First-principles data

We ran r²SCAN on orthorhombic BaPd2Ga2Al [Cmcm, no. 63] and found that its Ba 5p PDOS per atom integrated over occupied states is 5.9, its barium 5p band centre (filled states only, Fermi level at zero) is -13.70 eV, its Pd 4d PDOS per atom integrated over occupied states is 9.3, its palladium 4d band centre (filled states only, Fermi level at zero) is -3.62 eV, its Ga 4s PDOS per atom integrated over occupied states is 1.2 and its gallium 4s band centre (filled states only, Fermi level at zero) is -6.43 eV.

When TlBiCdCl6 [P-31c] is calculated with r2SCAN+rVV10, the Tl 6s PDOS per atom integrated over occupied states is 2.0, the barycentre of the filled part of the Tl 6s band referenced to the valence band edge E_v is -2.83 eV, the Tl 6p PDOS per atom integrated over occupied states is 0.7, the Bi 6s PDOS per atom integrated over occupied states is 2.0, the barycentre of the filled part of the Bi 6s band referenced to the valence band edge E_v is -9.14 eV and the Bi 6p PDOS per atom integrated over occupied states is 1.8.

When monoclinic Y4Pt2In5 [P2/m, no. 10] is calculated with r²SCAN, the In 5p PDOS per atom integrated over occupied states is 2.2 and the indium 5p band centre (filled states only, Fermi level at zero) is -2.42 eV.

When anti-ThCr2Si2-type Gd2BiO2 is calculated with r²SCAN, the Gd 5d PDOS per atom integrated over occupied states is 1.4, the gadolinium 5d band centre (filled states only, Fermi level at zero) is -4.38 eV, the Gd 4f PDOS per atom integrated over occupied states is 7.1, the gadolinium 4f band centre (filled states only, Fermi level at zero) is -5.08 eV, the Bi 6s PDOS per atom integrated over occupied states is 1.8 and the bismuth 6s band centre (filled states only, Fermi level at zero) is -10.57 eV.

We ran r2SCAN+rVV10 on monoclinic K2Zn2CrSe4 [C2/m, no. 12] and found that its K 3p PDOS per atom integrated over occupied states is 6.0, its barycentre of the filled part of the K 3p band referenced to the valence band edge E_v is -14.25 eV, its Zn 3d PDOS per atom integrated over occupied states is 10, its barycentre of the filled part of the Zn 3d band referenced to the valence band edge E_v is -6.99 eV, its Cr 3d PDOS per atom integrated over occupied states is 4.8 and its barycentre of the filled part of the Cr 3d band referenced to the valence band edge E_v is -1.20 eV.

When monoclinic CaZn3F8 [Cm, no. 8] is calculated with r²SCAN, the Zn 3d PDOS per atom integrated over occupied states is 10, the barycentre of the filled part of the Zn 3d band referenced to the valence band edge E_v is -3.06 eV, the F 2p PDOS per atom integrated over occupied states is 5.8 and the barycentre of the filled part of the F 2p band referenced to the valence band edge E_v is -2.73 eV.

We ran r²SCAN on hexagonal TiMnAs [P-62m, no. 189] and found that its As 4p PDOS per atom integrated over occupied states is 4.0 and its arsenic 4p band centre (filled states only, Fermi level at zero) is -4.69 eV.

When tetragonal Sc2Pt4AlSi3 [P-4m2, no. 115] is calculated with r²SCAN, the Si 3p PDOS per atom integrated over occupied states is 3.0 and the silicon 3p band centre (filled states only, Fermi level at zero) is -4.44 eV.

We ran r²SCAN on β-SrCN2 and found that its C 2p PDOS per atom integrated over occupied states is 1.9, its barycentre of the filled part of the C 2p band referenced to the valence band edge E_v is -4.49 eV, its N 2p PDOS per atom integrated over occupied states is 4.1 and its barycentre of the filled part of the N 2p band referenced to the valence band edge E_v is -2.77 eV.

When monoclinic V2Cr4Zn3C3 [C2/c, no. 15] is calculated with r²SCAN, the V 3d PDOS per atom integrated over occupied states is 3.9, the vanadium 3d band centre (filled states only, Fermi level at zero) is -2.63 eV, the Cr 3d PDOS per atom integrated over occupied states is 5.2, the chromium 3d band centre (filled states only, Fermi level at zero) is -2.63 eV, the Zn 3d PDOS per atom integrated over occupied states is 10 and the zinc 3d band centre (filled states only, Fermi level at zero) is -7.28 eV.

We ran r²SCAN on MnGa2S4 [I-4] and found that its Mn 3d PDOS per atom integrated over occupied states is 5.3, its barycentre of the filled part of the Mn 3d band referenced to the valence band edge E_v is -2.31 eV, its Ga 4s PDOS per atom integrated over occupied states is 1.0, its barycentre of the filled part of the Ga 4s band referenced to the valence band edge E_v is -7.70 eV, its Ga 4p PDOS per atom integrated over occupied states is 1.7 and its S 3p PDOS per atom integrated over occupied states is 4.7.

When C12H2Cl2N8O14 [P21/c] is calculated with r2SCAN+rVV10, the N 2p PDOS per atom integrated over occupied states is 2.2, the barycentre of the filled part of the N 2p band referenced to the valence band edge E_v is -7.09 eV, the Cl 3p PDOS per atom integrated over occupied states is 4.9 and the barycentre of the filled part of the Cl 3p band referenced to the valence band edge E_v is -3.05 eV.

We ran r²SCAN on monoclinic Li2Cr2TiS6 [C2/m, no. 12] and found that its Cr 3d PDOS per atom integrated over occupied states is 4.7, its barycentre of the filled part of the Cr 3d band referenced to the valence band edge E_v is -2.17 eV, its Ti 3d PDOS per atom integrated over occupied states is 2.5, its S 3p PDOS per atom integrated over occupied states is 4.8 and its barycentre of the filled part of the S 3p band referenced to the valence band edge E_v is -2.86 eV.

When CuCo2Cr6Se12 [C2/m] is calculated with r²SCAN, the Cu 3d PDOS per atom integrated over occupied states is 9.7, the copper 3d band centre (filled states only, Fermi level at zero) is -2.33 eV, the Co 3d PDOS per atom integrated over occupied states is 7.5, the cobalt 3d band centre (filled states only, Fermi level at zero) is -2.81 eV, the Cr 3d PDOS per atom integrated over occupied states is 4.8 and the chromium 3d band centre (filled states only, Fermi level at zero) is -2.27 eV.

When RbNaTlF3 [P21/m] is calculated with r²SCAN, the Rb 4p PDOS per atom integrated over occupied states is 6.0, the barycentre of the filled part of the Rb 4p band referenced to the valence band edge E_v is -8.16 eV, the Tl 6s PDOS per atom integrated over occupied states is 1.7, the barycentre of the filled part of the Tl 6s band referenced to the valence band edge E_v is -2.73 eV, the Tl 6p PDOS per atom integrated over occupied states is 0.6 and the barycentre of the filled part of the Tl 6p band referenced to the valence band edge E_v is -2.28 eV.

When rhombohedral Sc4NiZn2Ga [R-3m, no. 166] is calculated with r²SCAN, the Ga 4s PDOS per atom integrated over occupied states is 1.3, the gallium 4s band centre (filled states only, Fermi level at zero) is -6.61 eV, the Ga 4p PDOS per atom integrated over occupied states is 3.0 and the gallium 4p band centre (filled states only, Fermi level at zero) is -2.35 eV.